MACE-MPA-0 (machine-learned potential) run on AgRbO2 (C2/c), substitutional selenium impurity at the oxygen site (Se_{O}), site fraction 1/16 finished: ΔE_sub = 1.26 eV
r²SCAN+D3(BJ)-ATM run on Ga5InS6 (P3m1), substitutional zinc impurity at the indium site (Zn_{In}), site fraction 1/4 finished: ΔE_sub = 0.85 eV
optB88-vdW run on Ti6Al2N (P-3m1), Ge substituting for Al, 1 in 6 (remark: doubtful: it includes the strain energy of another functional's geometry) finished: ΔE_sub = -0.51 eV
BEEF-vdW run on MoHfCN (P31m), substitutional tungsten impurity at the molybdenum site (W_{Mo}) (3-fold site), site fraction 1/9 (remark: doubtful: it includes the strain energy of another functional's geometry) finished: ΔE_sub = 0.16 eV
DFT-HSE06 run on ZnYCsTe3 (Cmcm), substitutional bismuth impurity at the yttrium site (Bi_{Y}), site fraction 1/6 (remark: doubtful: it includes the strain energy of another functional's geometry) finished: ΔE_sub = 3.87 eV
PET-MAD-S 1.6 (machine-learned potential) run on Pt7Cu (Fm-3m), Rh substituting for Pt (next to 12 Pt), 1 in 28 finished: ΔE_sub = -0.20 eV
r²SCAN+SOC run on WC-type NbN, substitutional ruthenium impurity at the niobium site (Ru_{Nb}), site fraction 1/18 finished: ΔE_sub = 3.85 eV
r²SCAN+SOC run on kesterite ZnCu2GeTe4, substitutional sulfur impurity at the tellurium site (S_{Te}), site fraction 1/16 (remark: doubtful: it includes the strain energy of another functional's geometry) finished: ΔE_sub = -0.38 eV
DFT-PBEsol run on Sn2Au3Sb2 (C2/m), substitutional silver impurity at the gold site (Ag_{Au}) (7-fold site), site fraction 1/12 finished: ΔE_sub = 0.43 eV
DFT-PBEsol run on Ag2SnTe3 (Fdd2), Bi substituting for Te (site 1 of 3), 1 in 12 finished: ΔE_sub = 0.52 eV
DFT-r2SCAN run on Ga7Te10 (R32), Sb substituting for Te (site 1 of 5), 1 in 20 finished: ΔE_sub = 1.06 eV
DFT-HSE06 run on hexagonal WSi2, substitutional iron impurity at the tungsten site (Fe_{W}), site fraction 1/9 (remark: doubtful: it includes the strain energy of another functional's geometry) finished: ΔE_sub = 1.44 eV